First-principles data

Crystal	Symmetry	System	lab value	Theory	Result
Hf	Cm	-	-	r2SCAN meta-GGA	formation energy per atom 0.0 eV/atom
Ac3Bi2Ga3O12	Ia-3d	-	-	r2SCAN meta-GGA	modulus of rigidity (G) 53 GPa; E-modulus 139 GPa
BeCN2	Cmc21	-	-	r2SCAN meta-GGA	ρ 2.70 g/cm³; energy above the lowest-energy combination of other phases -82 meV per atom; atomization energy per atom 5.84 eV/atom
calcium monotelluride (CaTe)	P6$_{3}$/mmc	-	CaTe (B1, Fm-3m): density = 4.33 g/cm³; CaTe (Fm-3m): cohesive energy = 662 kJ/mol (heats of formation)	r2SCAN meta-GGA	ρ 4.24 g/cm³; energy above the lowest-energy combination of other phases 40 meV per atom; atomization energy per atom 4.06 eV/atom
Ni5Pd3	R-3m	-	-	r2SCAN meta-GGA	ρ 10.23 g/cm³; energy above the lowest-energy combination of other phases 66 meV per atom; atomization energy per atom 4.39 eV/atom; DOS(E$_{F}$) 1.03 per eV per atom
niobium(IV) oxide (NbO$_{2}$)	I4$_{1}$/amd	-	-	r2SCAN meta-GGA	net magnetization 0.0 μ_B/atom
CuBe$_{2}$GaTe$_{4}$	I-4	-	-	r2SCAN meta-GGA	ρ 5.51 g/cm³; energy above the lowest-energy combination of other phases 14 meV per atom; atomization energy per atom 3.32 eV/atom
CsSc$_{16}$N$_{16}$	I-42m	-	-	r2SCAN meta-GGA	formation energy per atom -2.1 eV/atom
ThRh2As	Pnma	-	-	r2SCAN meta-GGA	calculated energy band gap 0.0 eV
Ba$_{3}$SrC$_{6}$	Cm	N atom occupying a C lattice site (N$_\text{C}$)	-	the study of a defect (r2SCAN+rVV10, against HSE06's band edges)	E$_{form}$ (mid-gap Fermi level, growth conditions favoring the defect) -0.17 eV
Mn3Al4Si3	Im-3m	-	-	r2SCAN meta-GGA	formation energy per atom 0.1 eV/atom
Li$_{3}$Sn	Fm-3m	-	-	r2SCAN meta-GGA	atomic volume 18 A^3/atom
Fe$_{12}$SbO$_{4}$(PO$_{4}$)$_{7}$	P1	-	-	r2SCAN+U	atomic volume 12 A^3/atom
Y2ScPt7P3	I-4m2	(118) surface	-	r2SCAN meta-GGA	E$_{surf}$ 1.4 J/m²
Al3F11	C2/m	-	-	r2SCAN meta-GGA	formation energy per atom -3.3 eV/atom
TaCu$_{4}$	I4/m	-	-	r2SCAN meta-GGA	net magnetization 0.0 μ_B/atom